Simulation summary

| compound | symmetry | case | functional | remark | result |
|---|---|---|---|---|---|
| BiInBr6 | - | sheet | GLLB-SC | - | calculated smallest direct gap 4.769 eV |
| ordered GaP$_{0.25}$As$_{0.75}$ | Amm2 | - | PET-OMat-S (machine-learned potential) | - | lowest optical phonon at the zone centre (negative if imaginary) 57.34 cm⁻¹ |
| CdAgCu$_2$ | P4/mmm | - | DFT-PBEsol | - | density 9.793 g/cm³; lattice constant a 4.048 Å; lattice constant c 3.595 Å; mean distance from the Cd site to its 12 nearest neighbours 2.759 Å |
| K$_3$RbCr$_2$O$_8$ | P-3m1 | - | DFT (r2SCAN) | doubtful: it includes the strain energy of another functional's geometry | formation energy -2.07 eV/atom |
| Bi$_2$Te | P-3m1 | -0.75% (0001) biaxial strain | DFT (LDA) | - | energy relative to the unstrained cell 0.358 meV/atom; mean in-plane stress, positive in tension -0.364 GPa |
| La$_2$CdGa | Amm2 | - | DFT-PBE | - | density of states within about 0.2 eV of the Fermi level 1.040 states/eV per atom; mean Fermi velocity 2.463 10⁵ m/s |
| Ag$_5$InAsO$_6$ | P312 | +1% (0001) biaxial strain | SevenNet-0 (machine-learned potential) | - | energy relative to the unstrained cell 1.562 meV/atom; mean in-plane stress, positive in tension 1.743 GPa |
| layered perovskite potassium tetrafluoromanganate(II) | - | uniaxial [110] strain of -0.75% | DFT-PBEsol | - | volume 16.3 Å³/atom |